PdTiO4 (I41md), interstitial Ti, in equilibrium with the phases into which the crystal would decompose
functional: r²SCAN with HSE06 band edges
remark: further charges may be stable
defect formation energy with E_F halfway between the VBM and CBM: 1.61 eV

Ruddlesden–Popper Ti2Nd2O5S2
functional: HSE06
undoped conductivity σ along lattice vector a divided by scattering time τ at 900 K: 6.1e-05 ×10¹⁸ per Ω m s

tetragonal AuPdTi2 (P4/mmm, no. 123), 197Au Mössbauer parameters
functional: r²SCAN
quadrupole splitting ΔE_Q of Au: -1.67 mm/s
V_zz at the Au nucleus: -15.8 ×10²¹ V/m²
asymmetry parameter η of the Au EFG tensor: 0.00

triclinic AgSO4 (P-1, no. 2), at 300 K
functional: r²SCAN
lattice thermal conductivity κ_L in the a direction: 3.3 W/mK
lattice thermal conductivity along [010]: 4.2 W/mK
phonon thermal conductivity parallel to c: 3.4 W/mK

Ag3Bi3NpS8 (R-3m)
functional: r²SCAN shifted to the HSE06 gap
long-wavelength limit of the optical refractive index n_∞: 3.25
high-frequency relative permittivity: 10.6
refractive index at 589 nm: 3.77
Δn (long-wavelength limit): 0.272
double refraction for 589 nm light: 0.420
photon energy at which the direct absorption coefficient reaches 1 μm⁻¹: 2.20 eV

tetragonal CoGe4 (I4/mmm, no. 139)
functional: r²SCAN
stiffness matrix element C12: 69.0 GPa
stiffness matrix element C13: 43.6 GPa
stiffness matrix element C66: 42.0 GPa

tetragonal Ga2CuAsSe2 (I-4m2, no. 119), O replacing As (OAs)
functional: HSE06
remark: further charges may be stable
ε(1-/1+) − E_v: 0.47 eV
E_c − ε(1-/1+): 0.41 eV

tetragonal Zn4Au2Mg (P42/mnm, no. 136)
functional: r²SCAN
V_zz at the Au nucleus: 26.7 ×10²¹ V/m²
asymmetry parameter η of the Au EFG tensor: 0.06

tetragonal SrBa4O5 (I4/m, no. 87), vanadium replacing Sr, in the growth that favours it most
functional: r²SCAN with HSE06 band edges
remark: further charges may be stable
defect formation energy with E_F halfway between the VBM and CBM: -1.21 eV

MgVO3 (P-1)
functional: r²SCAN+U
electron effective mass m*: 11.00 m_0

monoclinic OsRhLi4O6 (C2, no. 5)
functional: r²SCAN
V_zz at the Rh nucleus: -0.39 ×10²¹ V/m²
asymmetry parameter η of the Rh EFG tensor: 0.14
V_zz at the Os nucleus: -2.54 ×10²¹ V/m²
asymmetry parameter η of the Os EFG tensor: 0.14
Os quadrupolar coupling magnitude: 52.8 MHz
highest Os NQR frequency: 26.5 MHz

tetragonal NbAs(001)/cubic ZnSe(100)
functional: r²SCAN+rVV10 with HSE06 band edges
remark: this method failed a lab check: a barrier's change between two metals on one substrate
E_c − E_F at the interface: 1.78 eV
E_F − E_v at the interface: 0.56 eV

MgFeRh (P4/nmm)
functional: r²SCAN + SOC
anisotropy constant K: 0.022 MJ/m³
MAE: 0.0062 meV per magnetic atom

cotunnite-type CaF2, n-type carriers
functional: HSE06 + SOC
thermopower at 900 K for a doping level of 1e+18 cm⁻³: -560 μV/K
thermopower at 900 K for a doping level of 1e+19 cm⁻³: -362 μV/K
thermopower at 900 K for a doping level of 1e+20 cm⁻³: -178 μV/K
thermopower at 900 K for a doping level of 1e+21 cm⁻³: -72 μV/K

triclinic C26H30Co2N16O6 (P-1, no. 2)
functional: r²SCAN+rVV10 shifted to the HSE06 gap
photon energy at which the direct absorption coefficient reaches 10 μm⁻¹: 3.97 eV

orthorhombic In4IrCa (Pmma, no. 51)
functional: HSE06 + SOC
S (undoped, 300 K): 2 μV/K
S (undoped, 600 K): 3 μV/K
S (undoped, 900 K): 4 μV/K